## Al2O3 on cation-terminated In0.5Ga0.5As(001), O atom (bonded to 2 Al at 1.74 Å and 1 In at 2.17 Å; 3.9 Å from the defect's centre; 1.3 Å into the amorphous Al2O3 from the interface) at a Ga dangling bond (backed by two As and one O) with added Cl (charge 0; 0.1 Å into the In0.5Ga0.5As from the interface) in a stack
HSE06 ΔSCF results
remark: atoms' shifts narrowly missed their lab check; one small model of the interface; the alloy is an ordered stand-in
oxygen 1s binding energy minus its average over the interior of the amorphous Al2O3 lacking the defect: -0.72 eV

## pristine Ti(0001), ordered monolayer of the phosphonic acid C10H6F17O3P (R-PO(OH)2 → RPO3H* + ½ H2, R = 1H,1H,2H,2H-perfluorodecyl), 3.37 molecules per nm², 1 per cell
rev-vdW-DF2 results
remark: this kind of calculation missed its lab check; r2SCAN+rVV10's magnetism here may be an artefact; such changes were mostly too negative; a packing with broken molecules is lower, so the layer may not last; without spin, though the layer may be magnetic
ΔWF upon coating: -1.10 eV

## amorphous indium gallium zinc oxide with an atomic ratio of In:Ga:Zn = 2:1:3, Ga atom (bonded to 4 O; 3.87 Å from the defect) at interstitial H (charge -1; as H on metal; nearest metals Zn at 1.9 Å, In at 1.9 Å, Zn at 2.1 Å, Zn at 2.2 Å and In at 3.4 Å)
r²SCAN results
remark: not checked against measurements; a learned potential made the glass; usually not the lowest form at this charge; includes a lasting rearrangement of the glass; without the cell's charged background, about 0.2 eV higher per unit of positive charge; with the core hole its sign may differ
initial-state ΔBE(Ga 1s) vs. the Ga mean in the defect-free film: -0.12 eV
initial-state Ga 1s core-level binding energy shift relative to the same atom in the defect-free structure: -0.29 eV

## Al/ML-WSe2 (single adatom) at 1.5% biaxial tension
transition-state theory on PBEsol with r2SCAN+rVV10's prefactor results
remark: the same calculation in r2SCAN+rVV10 missed its lab check on barriers
surface-diffusion hop rate per path, lowest-barrier direction, 25 °C: 1.3e+09 s⁻¹
surface-diffusion hop rate per path, lowest-barrier direction, 100 °C: 8.1e+09 s⁻¹
surface-diffusion hop rate per path, lowest-barrier direction, 250 °C: 6.5e+10 s⁻¹
surface-diffusion hop rate per path, lowest-barrier direction, 400 °C: 2.1e+11 s⁻¹

## non-crystalline Ru72W18C10, melt-quenched
GGA-PBEsol results
remark: one sample is partly crystalline; a learned potential made the glass
shortest d(C–C): 2.43 Å
C–W distance of closest approach: 2.01 Å
C–Ru distance of closest approach: 1.95 Å
shortest d(W–W): 2.51 Å
W–Ru distance of closest approach: 2.41 Å
shortest d(Ru–Ru): 2.41 Å

## rutile GeO2, Si_Ge-Ga_Ge pair, charge -1, atom: Ga with 6 O at 1.95 Å, part of the defect
HSE06 ΔSCF on r2SCAN geometries results
remark: such values missed their lab check, which had only other elements
Ga 2p BE shift referenced to the gallium-on-germanium defect with charge -1: 0.07 eV

## Ru(dmbd)(CO)3 adsorbed on Ru(10-15) precovered with 1.2 dmbd per nm², 1.69 nm² cell, dmbd: 2,3-dimethylbutadiene
optB88-vdW//rev-vdW-DF2 results
remark: the same calculation in rev-vdW-DF2 missed its lab check on clean surfaces; an adsorbed state may be short-lived
adsorption energy E_ads (negative = bound): -4.17 eV

## GaN(1-100)–SiO2 interface structure, O atom (bonded to 1 Si at 1.58 Å and 1 Ga at 1.79 Å with an angle of 124°; 4.6 Å from the defect's centre; 0.6 Å into the amorphous SiO2 from the interface) at an O vacancy (charge 0; 1.4 Å into the amorphous SiO2 from the interface) in a stack
PBEsol ΔSCF on HSE06 geometries results
remark: atoms' shifts narrowly missed their lab check; one small model of the interface
oxygen 1s binding energy minus its average over the interior of the amorphous SiO2 lacking the defect: -1.76 eV
initial-state part of ΔE_B(O 1s) w.r.t. the mean E_B of interior sites in amorphous SiO2 with the defect absent: -0.77 eV
final-state contribution to the O 1s core-level shift relative to the mean line inside defect-free amorphous SiO2: -0.99 eV

## gaseous Pt(CO)2(py), name: dicarbonyl(pyridine)platinum
ωB97M-V//ωB97X-D3(BJ) results
Pt 5d component of the MO emptied upon vertical ionization: 56 %
C 2p component of the MO emptied upon vertical ionization: 16 %
C 2s component of the MO emptied upon vertical ionization: 14 %
O 2p component of the MO emptied upon vertical ionization: 9 %
fraction of the vertically ionized orbital outside the occupied free-atom shells: 5 %
root-mean-square (RMS) radius of the orbital from which the electron is removed in vertical ionization: 1.8 Å

## m-HfO2 (101) slab in vacuum (P21/c, 8 cation layers), with 3 H2O taken up on each face per 41 Å² cell
LDA on r2SCAN+rVV10 geometries results
remark: not checked against measurements
energy with respect to the bulk monoclinic (P21/c) phase and isolated H2O at 0 K: -74.5 meV per cation

## amorphous oxide of Ga and Zn in the atomic ratio 1:2, Zn atom (bonded to 4 O; 3.65 Å from the defect) at interstitial H (charge +1; as a hydroxyl; nearest metals Ga at 2.4 Å, Zn at 2.5 Å, Zn at 2.6 Å, Zn at 2.8 Å and Ga at 2.9 Å)
LAK on r2SCAN geometries results
remark: such values missed their lab check; a learned potential made the glass; includes a lasting rearrangement of the glass
⁶⁷Zn NMR quadrupolar coupling parameter C_Q: -22.1 MHz

## amorphous SiO2 with fluorine, reconstructed, one impact of a neutral 35 eV Ar atom, incident along the normal, aimed at a point 0.1 Å from the highest atom, which is F, on a line that passes 0.10 Å from F 0.8 Å above the top and 1.02 Å from Si 0.4 Å below the top, slab at 0 K, at the moment of the greatest force on the projectile
RPBE on r2SCAN geometries results
remark: not checked against measurements; one trajectory, not a mean; a learned potential made the glass
potential energy with respect to the substrate at rest and the projectile at infinite separation: 14.38 eV

## additional bismuth atom in the amorphous La2O3 matrix, charge +5, Fermi level at mid-gap, mean over cells' lowest sites
PBEsol on r2SCAN geometries results
remark: not checked against measurements; a learned potential made the glass; the glass settled further in some cells; charge or spin leaves the guest in some cells; this method may prefer other sites
solution energy relative to bulk Bi: 3.38 eV
solution energy (atomic Bi reference): 0.48 eV

## ligand redistribution SiHCl2CH2CH3(g) + Zn(C2H5)2(g) → SiCl2(CH2CH3)2(g) + ZnH(C2H5)(g)
transition-state theory with Eckart tunneling on ωB97M-V//ωB97X-D3(BJ) results
remark: not checked against measurements
base-10 logarithm of the high-pressure-limit probability of reaction per collision at 100 °C: -22.7
base-10 logarithm of the high-pressure-limit probability of reaction per collision at 200 °C: -19.5
base-10 logarithm of the high-pressure-limit probability of reaction per collision at 300 °C: -17.3
base-10 logarithm of the high-pressure-limit probability of reaction per collision at 400 °C: -15.8

## amorphous indium gallium zinc oxide with an atomic ratio of In:Ga:Zn = 5:1:6, O atom (bonded to 3 In and 1 Zn at 2.03 to 2.21 Å), defect-free, quenched sample 5
r²SCAN results
remark: such values missed their lab check; a learned potential made the glass
¹⁷O QCC (C_Q): -2.22 MHz
asymmetry parameter of the nuclear quadrupole interaction: 0.26

## SiBCN glass (H atomic fraction 8%, model stoichiometry Si28B24N54C8H10), reaction B-N + HBr → B-Br + H-N of one molecule with one B-N bond, at one 1.43 Å bond picked as typical, with the attacked B bonded to 2 N and 1 C, and the leaving N to 2 B and 1 Si at angles of 107° and 120° to the bond
PBE0-D3(BJ) on r2SCAN+rVV10 geometries results
remark: the same calculation in r2SCAN+rVV10 missed its lab check on reaction energies; the glass is a bond-switching model; other bonds change too; this glass's gap and easiest reactions may be those of defects; the attacked bond doesn't fully break
net reaction energy E_rxn (reference: molecule in vacuum and empty glass matrix, negative values favorable): 0.75 eV